formula, case, functional, remark, result
Mg-doped wurtzite ZnO with Mg on 66.7% of cation sites, "(0001) film, εxx = εyy = +1%, single SQS cell (Mg32Zn16O48)", r2SCAN+rVV10, -, "average volume per cation 23.58 Å³; c-to-a ratio 1.529; mean dimensionless internal parameter, u 0.3947; mean in-plane stress (tensile positive) 1.7 GPa"
wurtzite AlN with Mg on 16.7% of the cation sites and Ti on 16.7% of the cation sites, "(0001) film at 0% biaxial strain, one quasi-random Al32Mg8Ti8N48 cell", r2SCAN+rVV10, -, "average volume per cation 21.99 Å³; c-to-a ratio 1.571; mean dimensionless internal parameter, u 0.3866; mean in-plane stress (tensile positive) 0.0 GPa"
non-polar orthorhombic (Pbcn) HfO2 with Al on 6.25% of the cation sites and compensating vacancies on 1.56% of the O sites, "stress-free, one quasi-random Hf30Al2O63 cell", r2SCAN+rVV10, -, average volume per cation 35.77 Å³
wurtzite ZnO with Be on 8.33% of the cation sites, "(0001) film at +1% biaxial strain, one quasi-random Zn44Be4O48 cell", r2SCAN+rVV10, -, "average volume per cation 22.63 Å³; c-to-a ratio 1.580; mean dimensionless internal parameter, u 0.3846; mean in-plane stress (tensile positive) 2.3 GPa"
"AlN:Mg,Ti (16.7 and 16.7 cat%, respectively), layered hexagonal structure with the layers fixed flat", "zero external stress, random alloy modelled by one Al32Mg8Ti8N48 SQS", r2SCAN+rVV10, -, average volume per cation 20.52 Å³; c-to-a ratio 1.243
polar Pca2₁ HfO2 containing Ca on 3.12% of cation sites together with compensating O-site vacancies on 1.56% of O sites, "Hf31CaO63 SQS (one configuration), (111) film strained biaxially by -3%, collective polarization reversal, anions crossing the cation planes, Pbcm-mediated", r2SCAN+rVV10, -, volume per cation at the transition state 31.71 Å³; theoretical bandgap (at the transition state) 3.77 eV
B-doped wurtzite AlN with B on 8.33% of cation sites, "(0001) film, εxx = εyy = -1%, single SQS cell (Al44B4N48)", r2SCAN+rVV10, -, "average volume per cation 19.62 Å³; c-to-a ratio 1.628; mean dimensionless internal parameter, u 0.3791; mean in-plane stress (tensile positive) -5.3 GPa"
"Ge-doped m-Hf0.5Zr0.5O2 (P21/c), 6.25 cat% Ge", "polar-phase (111) in-plane lattice, ε∥ = +1%, this phase in its lowest-energy epitaxial orientation, single quasirandom Hf15Zr15Ge2O64 supercell", r2SCAN+rVV10, the monoclinic phase is strongly distorted, average volume per cation 35.25 Å³; mean in-plane stress (tensile positive) 5.6 GPa
wurtzite-structure AlN containing 16.7 at.% calcium and 16.7 at.% zirconium relative to total cations, "(0001) film, εxx = εyy = +2%, single SQS cell (Al32Ca8Zr8N48)", r2SCAN+rVV10, -, "average volume per cation 24.79 Å³; c-to-a ratio 1.493; mean dimensionless internal parameter, u 0.3999; mean in-plane stress (tensile positive) 5.2 GPa"
antipolar o-ZrO2 (Pbca) with Ge substituted at 6.25% of the cation sites, "polar-phase (111) in-plane lattice, ε∥ = -3%, this phase in its lowest-energy epitaxial orientation, single quasirandom Zr30Ge2O64 supercell", r2SCAN+rVV10, -, average volume per cation 32.40 Å³; mean in-plane stress (tensile positive) -10.0 GPa
Mg-substituted wurtzite ZnO (50% of all cation sites) with substitution limited to every second c-plane cation layer, "stress-free conditions, Zn24Mg24O48 computational cell, 48 formula units reversing polarization by the lowest-barrier unconstrained path located", r2SCAN+rVV10, -, volume per cation at the transition state 22.71 Å³; c/a ratio at the saddle point 1.362; theoretical bandgap (at the transition state) 2.26 eV
wurtzite ZnO with Na on 4.17% of the cation sites and B on 4.17% of the cation sites, "stress-free, one quasi-random Zn44Na2B2O48 cell", r2SCAN+rVV10, -, "average volume per cation 22.95 Å³; c-to-a ratio 1.614; mean dimensionless internal parameter, u 0.3788"
monoclinic (P21/c) HfO2 with Gd on 6.25% of the cation sites and compensating vacancies on 1.56% of the O sites, "clamped to the polar phase's (001) plane at -2% biaxial strain, in its own lowest orientation, one quasi-random Hf30Gd2O63 cell", r2SCAN+rVV10, -, average volume per cation 33.79 Å³; mean in-plane stress (tensile positive) -10.1 GPa
t-phase HfO2 (P42/nmc) doped with 6.25% Sc (cation-site basis) and 3.12% F (anion-site basis), "zero external stress, random alloy modelled by one Hf30Sc2O62F2 SQS", r2SCAN+rVV10, -, average volume per cation 33.08 Å³
polar orthorhombic HfO2 (space group Pca2_1) with 6.25% of the cations replaced by Al and 6.25% by Ta, "zero stress, single Hf28Al2Ta2O64 SQS cell, homogeneous polarization switching with polar and spacer layers interchanged", r2SCAN+rVV10, -, volume per cation at the transition state 34.41 Å³; theoretical bandgap (at the transition state) 4.55 eV
La-doped wurtzite Al0.75Sc0.25N with La on 16.7% of cation sites, "(0001) film, εxx = εyy = 0%, single SQS cell (Al28Sc12La8N48)", r2SCAN+rVV10, -, "average volume per cation 25.51 Å³; c-to-a ratio 1.548; mean dimensionless internal parameter, u 0.3928; mean in-plane stress (tensile positive) 0.0 GPa"
planar-constrained hexagonal h-AlN with 16.7% of the cations replaced by Sc, "εxx = εyy = -1% referred to the wurtzite phase's (0001) plane, one SQS realization, Al40Sc8N48", r2SCAN+rVV10, -, average volume per cation 19.30 Å³; c-to-a ratio 1.428; mean in-plane stress (tensile positive) -38.0 GPa
"vacancy-compensated Y-doped Hf0.5Zr0.5O2 in the antipolar Pbca structure, 6.25% Y on cation sites, 1.56% V_O on O sites", "polar-phase (001) in-plane lattice, ε∥ = -2%, this phase in its lowest-energy epitaxial orientation, single quasirandom Hf15Zr15Y2O63 supercell", r2SCAN+rVV10, -, average volume per cation 33.61 Å³; mean in-plane stress (tensile positive) -0.1 GPa
tetragonal (P42/nmc) HfO2 with La on 3.12% of the cation sites and F on 1.56% of the anion sites, "stress-free, one quasi-random Hf31LaO63F cell", r2SCAN+rVV10, -, average volume per cation 33.50 Å³
polar Pca2₁ Hf0.5Zr0.5O2 containing Sc on 6.25% of cation sites together with compensating O-site vacancies on 1.56% of O sites, "Hf15Zr15Sc2O63 SQS (one configuration), (111) film strained biaxially by -3%, collective polarization reversal, anions crossing the cation planes, Pbcm-mediated", r2SCAN+rVV10, -, volume per cation at the transition state 31.79 Å³; theoretical bandgap (at the transition state) 3.45 eV
"vacancy-compensated Ga-doped Hf0.5Zr0.5O2 in the antipolar Pbca structure, 6.25% Ga on cation sites, 1.56% V_O on O sites", "polar-phase (001) in-plane lattice, ε∥ = +2%, this phase in its lowest-energy epitaxial orientation, single quasirandom Hf15Zr15Ga2O63 supercell", r2SCAN+rVV10, -, average volume per cation 33.76 Å³; mean in-plane stress (tensile positive) 7.3 GPa
polar orthorhombic (Pca21) Hf0.5Zr0.5O2 with Ce on 6.25% of the cation sites, "(111) film, εxx = εyy = -2%, single SQS cell (Hf15Zr15Ce2O64)", r2SCAN+rVV10, -, "average volume per cation 33.25 Å³; average polar distortion amplitude per anion, measured from the fluorite positions 0.288 Å; mean in-plane stress (tensile positive) -8.1 GPa"
layered hexagonal (held flat) Al0.67Sc0.33N with Mg on 2.08% of the cation sites and O on 2.08% of the anion sites, "stress-free, one quasi-random Al31Sc16MgN47O cell", r2SCAN+rVV10, -, average volume per cation 21.86 Å³; c-to-a ratio 1.248
polar orthorhombic Hf0.5Zr0.5O2 (space group Pca2_1) with 6.25% of the cations replaced by Ca and 12.5% by Nb, "zero stress, single Hf13Zr13Nb4Ca2O64 SQS, homogeneous polarization switching via the tetragonal phase", r2SCAN+rVV10, "the tetragonal structure is no minimum here, so the path may pass by others", volume per cation at the transition state 33.64 Å³; theoretical bandgap (at the transition state) 3.48 eV
O-deficient orthorhombic Pca2_1 Hf0.5Zr0.5O2 with uncompensated vacancies on 3.12% of the O sites, "zero external stress, random alloy modelled by one Hf16Zr16O62 SQS", r2SCAN+rVV10, -, "average volume per cation 33.35 Å³; average polar distortion amplitude per anion, measured from the fluorite positions 0.306 Å"
monoclinic (P21/c) ZrO2 with Ba on 3.12% of the cation sites and compensating vacancies on 1.56% of the O sites, "clamped to the polar phase's (001) plane at +1% biaxial strain, in its own lowest orientation, one quasi-random Zr31BaO63 cell", r2SCAN+rVV10, -, average volume per cation 35.44 Å³; mean in-plane stress (tensile positive) 3.1 GPa
B-doped wurtzite AlN with B on 16.7% of cation sites, "zero external stress, random alloy modelled by one Al40B8N48 SQS", r2SCAN+rVV10, -, "average volume per cation 19.10 Å³; c-to-a ratio 1.604; mean dimensionless internal parameter, u 0.3813"
wurtzite-structure AlN containing 16.7 at.% calcium and 16.7 at.% germanium relative to total cations, "zero external stress, random alloy modelled by one Al32Ca8Ge8N48 SQS", r2SCAN+rVV10, -, "average volume per cation 22.97 Å³; c-to-a ratio 1.599; mean dimensionless internal parameter, u 0.3824"
planar-constrained hexagonal h-AlN with 33.3% of the cations replaced by Lu, "εxx = εyy = -1% referred to the wurtzite phase's (0001) plane, one SQS realization, Al32Lu16N48", r2SCAN+rVV10, -, average volume per cation 22.22 Å³; c-to-a ratio 1.456; mean in-plane stress (tensile positive) -28.3 GPa
"P42/nmc-phase Hf0.5Zr0.5O2 whose cation sites are 12.5% La and whose O sites are 3.12% vacant, the vacancies compensating the dopant", "polar-phase (001) in-plane lattice, ε∥ = 0%, this phase in its lowest-energy epitaxial orientation, single quasirandom Hf14Zr14La4O62 supercell", r2SCAN+rVV10, "the tetragonal cell is distorted, and is tetragonal only on average", average volume per cation 34.81 Å³; mean in-plane stress (tensile positive) 1.9 GPa
"In-doped AlN in the planar-constrained layered hexagonal phase (16.7% cation substitution, dopants sequentially filling neighboring (0001) planes)", fully relaxed Al40In8N48 supercell, r2SCAN+rVV10, -, average volume per cation 21.29 Å³; c-to-a ratio 1.281
rock-salt GaN doped with 50 at.% Lu (cation basis), "zero external stress, random alloy modelled by one Ga24Lu24N48 SQS", r2SCAN+rVV10, -, average volume per cation 23.25 Å³